Computed values

At the DFT-PBEsol level, a V_Si⁰ center (site 1 of 8) in Sn3Ge3Si8 in P1 (calculated in a cell of 42 atoms) shows a mean density of states in a window of roughly ±0.4 eV centred on EF of 0.162 states/eV per atom.
At the r²SCAN+rVV10 level, V substituting for Mn in MnIr7 in I4/mmm (1 in 4) shows a mean density of states in a window of roughly ±0.4 eV centred on EF of 0.809 states/eV per atom, a spin polarization around the Fermi energy of 4.82 %, a net μ_spin per cell of 4.142 μB and a largest single-site spin moment (m_max) of 3.760 μB.
At the DFT-PBEsol level, a Si_Ga center (site 2 of 2) in ZnGa4Al5 in P-1 (1/20 substitution) shows a mean density of states in a window of roughly ±0.4 eV centred on EF of 0.367 states/eV per atom.
At the vdW-DF2 level, Ba6PdAu2Ag in R3 shows a mean density of states in a window of roughly ±0.4 eV centred on EF of 0.701 states/eV per atom.
According to AM05, a Na_Ti center in D019 Ti3In (16.7% Na doping) has a mean density of states in a window of roughly ±0.4 eV centred on EF of 1.347 states/eV per atom.
At the hybrid DFT (HSE06) level, Ni2B in Pnma shows a mean density of states in a window of roughly ±0.4 eV centred on EF of 0.375 states/eV per atom.
At the hybrid DFT (HSE06) level, a Ga_Sb center in Hf4SbAs2P in P-6m2 (1/4 substitution) shows a mean density of states in a window of roughly ±0.4 eV centred on EF of 0.287 states/eV per atom.
According to HISS, a Hg_Ga center in HfTi2Ga2 in P4/mbm (25% Hg doping) has a mean density of states in a window of roughly ±0.4 eV centred on EF of 0.648 states/eV per atom.